Calculated properties

rev-vdW-DF2 run on Co(tmeda) adsorbed on Al/Co-terminated CoAl(110), tmeda: tetramethylethylenediamine (remark: this method missed its lab check) finished: formation energy (reference phases: Co(s), CH4(g), NH3(g), H2(g)) = 4.49 eV
HSE06 ΔSCF on r2SCAN geometries run on amorphous In-Ga mixed oxide with a molar In-to-Ga ratio of 3:1, In atom (neighbours O at 2.02, 2.11, 2.11 and 2.19 Å; nearest metal Ga at 3.07 Å; 2.5 Å from the defect) at an O vacancy (charge +2; the missing O was bonded to 3 In; nearest metals In at 2.3 Å, In at 2.5 Å, In at 2.6 Å, In at 2.6 Å and Ga at 3.5 Å) (remark: not checked against measurements; a learned potential made the glass; without the cell's charged background, about 0.2 eV higher per unit of positive charge) finished: indium 3d core-level binding energy minus its mean value in the film without defects = 0.35 eV
HSE06 on r2SCAN geometries run on amorphous In-Ga-Zn oxide (In:Ga:Zn = 1:3:2), O atom (bonded to 2 Ga and 1 Zn at 1.80 to 1.96 Å), defect-free, quenched sample 5 (remark: such values missed their lab check; a learned potential made the glass) finished: ¹⁷O quadrupole coupling C_Q (eQV_zz/h) = 5.66 MHz
rev-vdW-DF2//r2SCAN+rVV10 run on amorphous Si3N4, surface groups: 4.3 NH2/nm² + 4.3 NH/nm², reaction N-H* + Mo(NMe2)4 → N-Mo(NMe2)3* + HNMe2 (Mo(NMe2)4 = tetrakis(dimethylamido)molybdenum) at a full inhibitor layer of acetylacetone (enol) (bound by Hacac + NH2* → C5H7O2* + NH3; 3.4 per nm²), less one molecule per cell,, A = 1.16 nm² per cell (remark: not checked against measurements; its edge-sharing tetrahedra may be unusually reactive; one patch of a glass that a learned potential made; the slab has a lower form) finished: E_TS relative to the separated reactants = 2.90 eV, activation barrier from the adsorbed state = 3.88 eV, change in transition-state energy due to the inhibitor (inhibited − uninhibited, most favorable site on each) = 2.87 eV, reaction energy including product desorption, relative to the separated reactants = 1.14 eV
HSE06-D3//r2SCAN+rVV10 run on SiCl4 adsorbed on bare α-Al2O3(0001), coverage 0.73 per nm², intact (remark: not checked against measurements; at best metastable, as a reacted form is lower in r2SCAN+rVV10) finished: ΔE_ads (negative means binding) = -0.90 eV
RPBE//rev-vdW-DF2 run on the reaction COOH* → CO* + OH* on Si-terminated C54-TiSi2(111) (remark: not checked against measurements) finished: ΔE of reaction with adsorbates at infinite separation = -1.19 eV
HSE06 (relaxed in HSE06) run on interstitial oxygen in amorphous indium gallium zinc oxide (In:Ga:Zn = 10:1:1), at a site where it rests at charge 0 as a peroxide ion, with O bonded to In at 2.28 Å, In at 2.28 Å, and O bonded to Ga at 1.92 Å, In at 2.23 Å, In at 2.60 Å, Fermi level at the conduction band minimum, against ½O2 (remark: a learned potential made the glass; not checked against measurements, and a related check on crystals missed; one site in one model; includes a lasting rearrangement of the glass) finished: formation energy in charge state -1 = 0.64 eV, formation energy in charge state -2 = -0.26 eV
r2SCAN-D4//ωB97X-D3(BJ) run on dissociative electron capture by Li(OAc) in the gas phase to form Li⁻ and OAc (remark: not checked against measurements) finished: thermochemical reaction threshold ΔE(0 K) = 4.33 eV